Computed values

DFT (PBEsol) gives Mn substituting for Cd (site 4 of 5) in Cd5HgTe6 (space group P1) (1 in 10) a net μ_spin per cell of 5 μ_B and a largest local magnetic moment (spin contribution) of 4.279 μ_B.